Computed values

Crystal	Space group	Theory	Result
YAgTe2	P-42_1m, tetragonal	r²SCAN+rVV10	max. k_t² 0.6 %; highest longitudinal piezoelectric charge constant 4.0 pC/N; largest e33 over all crystal orientations 0.28 C m⁻²; highest longitudinal piezoelectric g constant 25.5 mV m/N; piezoelectric d coefficient for hydrostatic loading 0.0 pC/N; maximum shear-mode piezoelectric charge coefficient 14.3 pC/N
Ba2HfWO7	Ama2, orthorhombic	r²SCAN+rVV10	max. k_t² 6.9 %; highest longitudinal piezoelectric charge constant 9.3 pC/N; largest e33 over all crystal orientations 1.62 C m⁻²; largest transverse piezoelectric stress coefficient e31,f of a film clamped in plane 0.65 C m⁻²; highest longitudinal piezoelectric g constant 49.5 mV m/N; (e31,f²/ε)_max 2.3 GPa
Na2CdSnS4	Pc, monoclinic	DFT (r2SCAN)	max. k_t² 8.9 %; highest longitudinal piezoelectric charge constant 29.2 pC/N; largest e33 over all crystal orientations 0.51 C m⁻²; largest transverse piezoelectric stress coefficient e31,f of a film clamped in plane 0.65 C m⁻²; highest longitudinal piezoelectric g constant 341.5 mV m/N; (e31,f²/ε)_max 6.0 GPa
chalcopyrite-type ZnGeP2	-	r²SCAN+rVV10	max. k_t² 0.0 %; highest longitudinal piezoelectric charge constant 0.3 pC/N; largest e33 over all crystal orientations 0.04 C m⁻²; highest longitudinal piezoelectric g constant 2.9 mV m/N; piezoelectric d coefficient for hydrostatic loading 0.0 pC/N; maximum shear-mode piezoelectric charge coefficient 1.0 pC/N
langasite-type Ba3Ga3NbSi2O14	-	DFT (r2SCAN)	max. k_t² 1.5 %; highest longitudinal piezoelectric charge constant 5.8 pC/N; largest e33 over all crystal orientations 0.49 C m⁻²; largest transverse piezoelectric stress coefficient e31,f of a film clamped in plane 0.71 C m⁻²; highest longitudinal piezoelectric g constant 51.6 mV m/N; (e31,f²/ε)_max 4.6 GPa
RbNaSiO3	Aea2, orthorhombic	DFT (r2SCAN)	max. k_t² 6.0 %; highest longitudinal piezoelectric charge constant 10.3 pC/N; largest e33 over all crystal orientations 0.55 C m⁻²; largest transverse piezoelectric stress coefficient e31,f of a film clamped in plane 0.20 C m⁻²; highest longitudinal piezoelectric g constant 128.0 mV m/N; (e31,f²/ε)_max 0.7 GPa
LuCuS2	R3m, rhombohedral	DFT (r2SCAN)	max. k_t² 2.1 %; highest longitudinal piezoelectric charge constant 12.8 pC/N; largest e33 over all crystal orientations 0.62 C m⁻²; largest transverse piezoelectric stress coefficient e31,f of a film clamped in plane 0.85 C m⁻²; highest longitudinal piezoelectric g constant 83.1 mV m/N; (e31,f²/ε)_max 4.4 GPa
SrCaIBr3	Pc, monoclinic	r²SCAN+rVV10	max. k_t² 3.8 %; highest longitudinal piezoelectric charge constant 13.8 pC/N; largest e33 over all crystal orientations 0.36 C m⁻²; largest transverse piezoelectric stress coefficient e31,f of a film clamped in plane 0.34 C m⁻²; highest longitudinal piezoelectric g constant 161.2 mV m/N; (e31,f²/ε)_max 1.3 GPa
BaNdGaO4	P2_12_12_1, orthorhombic	DFT (r2SCAN)	max. k_t² 0.0 %; highest longitudinal piezoelectric charge constant 0.6 pC/N; largest e33 over all crystal orientations 0.04 C m⁻²; largest transverse piezoelectric stress coefficient e31,f of a film clamped in plane 0.11 C m⁻²; highest longitudinal piezoelectric g constant 3.6 mV m/N; (e31,f²/ε)_max 0.1 GPa
RbCa(CO3)F	P-6m2, hexagonal	DFT (r2SCAN)	max. k_t² 0.8 %; highest longitudinal piezoelectric charge constant 3.7 pC/N; largest e33 over all crystal orientations 0.25 C m⁻²; highest longitudinal piezoelectric g constant 49.4 mV m/N; piezoelectric d coefficient for hydrostatic loading 0.0 pC/N; maximum shear-mode piezoelectric charge coefficient 7.4 pC/N
NaMgSeCl	Pmc2_1, orthorhombic	DFT (r2SCAN)	max. k_t² 8.4 %; highest longitudinal piezoelectric charge constant 23.4 pC/N; largest e33 over all crystal orientations 0.44 C m⁻²; largest transverse piezoelectric stress coefficient e31,f of a film clamped in plane 0.46 C m⁻²; highest longitudinal piezoelectric g constant 368.0 mV m/N; (e31,f²/ε)_max 4.1 GPa
LiSnBr3	P6_3, hexagonal	r²SCAN+rVV10	max. k_t² 13.8 %; largest e33 over all crystal orientations 1.17 C m⁻²; largest transverse piezoelectric stress coefficient e31,f of a film clamped in plane 1.26 C m⁻²; (e31,f²/ε)_max 4.8 GPa; piezoelectric d coefficient for hydrostatic loading 55.1 pC/N; maximum thickness-shear electromechanical coupling coefficient k² 8.1 %
AgGaI4	I-4, tetragonal	r²SCAN+rVV10	max. k_t² 0.8 %; highest longitudinal piezoelectric charge constant 7.2 pC/N; largest e33 over all crystal orientations 0.10 C m⁻²; largest transverse piezoelectric stress coefficient e31,f of a film clamped in plane 0.13 C m⁻²; highest longitudinal piezoelectric g constant 134.9 mV m/N; (e31,f²/ε)_max 0.3 GPa
wurtz-stannite Li2CdGeO4	-	DFT (r2SCAN)	max. k_t² 9.7 %; highest longitudinal piezoelectric charge constant 11.9 pC/N; largest e33 over all crystal orientations 1.02 C m⁻²; largest transverse piezoelectric stress coefficient e31,f of a film clamped in plane 1.10 C m⁻²; highest longitudinal piezoelectric g constant 137.2 mV m/N; (e31,f²/ε)_max 15.9 GPa
K2PbF6	P31c, trigonal	DFT (r2SCAN)	max. k_t² 16.3 %; highest longitudinal piezoelectric charge constant 18.9 pC/N; largest e33 over all crystal orientations 0.55 C m⁻²; largest transverse piezoelectric stress coefficient e31,f of a film clamped in plane 0.26 C m⁻²; highest longitudinal piezoelectric g constant 219.9 mV m/N; (e31,f²/ε)_max 1.0 GPa
NaI	F-43m	r²SCAN+rVV10	max. k_t² 8.6 %; largest e33 over all crystal orientations 0.23 C m⁻²
BaSnGe3O9	P-6c2, hexagonal	DFT (r2SCAN)	max. k_t² 0.0 %; highest longitudinal piezoelectric charge constant 0.6 pC/N; largest e33 over all crystal orientations 0.05 C m⁻²; largest transverse piezoelectric stress coefficient e31,f of a film clamped in plane 0.07 C m⁻²; highest longitudinal piezoelectric g constant 7.8 mV m/N; (e31,f²/ε)_max 0.1 GPa
Zn2GeO4	I-42m, tetragonal	DFT (r2SCAN)	max. k_t² 2.6 %; highest longitudinal piezoelectric charge constant 5.5 pC/N; largest e33 over all crystal orientations 0.52 C m⁻²; highest longitudinal piezoelectric g constant 83.3 mV m/N; piezoelectric d coefficient for hydrostatic loading 0.0 pC/N; maximum shear-mode piezoelectric charge coefficient 13.2 pC/N
KLi2Br3	Cmc2_1, orthorhombic	DFT (r2SCAN)	max. k_t² 5.7 %; highest longitudinal piezoelectric charge constant 22.7 pC/N; largest e33 over all crystal orientations 0.27 C m⁻²; highest longitudinal piezoelectric g constant 392.4 mV m/N; piezoelectric d coefficient for hydrostatic loading 1.1 pC/N; maximum shear-mode piezoelectric charge coefficient 34.4 pC/N
Ba2CaCl6	P-62m, hexagonal	r²SCAN+rVV10	max. k_t² 4.6 %; highest longitudinal piezoelectric charge constant 15.9 pC/N; largest e33 over all crystal orientations 0.56 C m⁻²; highest longitudinal piezoelectric g constant 143.5 mV m/N; piezoelectric d coefficient for hydrostatic loading 0.0 pC/N; maximum shear-mode piezoelectric charge coefficient 31.7 pC/N
Ba5O4(O2)	Cm, monoclinic	DFT (r2SCAN)	max. k_t² 27.7 %; highest longitudinal piezoelectric charge constant 55.3 pC/N; largest e33 over all crystal orientations 3.01 C m⁻²; largest transverse piezoelectric stress coefficient e31,f of a film clamped in plane 1.87 C m⁻²; highest longitudinal piezoelectric g constant 112.8 mV m/N; (e31,f²/ε)_max 7.9 GPa
LiGaCl4	I-4, tetragonal	r²SCAN+rVV10	max. k_t² 2.0 %; highest longitudinal piezoelectric charge constant 9.4 pC/N; largest e33 over all crystal orientations 0.13 C m⁻²; largest transverse piezoelectric stress coefficient e31,f of a film clamped in plane 0.14 C m⁻²; highest longitudinal piezoelectric g constant 244.2 mV m/N; (e31,f²/ε)_max 0.5 GPa
NaHoTi2O6	Pmc2_1, orthorhombic	DFT (r2SCAN)	max. k_t² 20.6 %; highest longitudinal piezoelectric charge constant 26.5 pC/N; largest e33 over all crystal orientations 4.85 C m⁻²; largest transverse piezoelectric stress coefficient e31,f of a film clamped in plane 2.93 C m⁻²; highest longitudinal piezoelectric g constant 52.2 mV m/N; (e31,f²/ε)_max 16.9 GPa
Na2HgSnS4	I-42m, tetragonal	DFT (r2SCAN)	max. k_t² 1.4 %; highest longitudinal piezoelectric charge constant 18.3 pC/N; largest e33 over all crystal orientations 0.25 C m⁻²; highest longitudinal piezoelectric g constant 204.0 mV m/N; piezoelectric d coefficient for hydrostatic loading 0.0 pC/N; maximum shear-mode piezoelectric charge coefficient 44.0 pC/N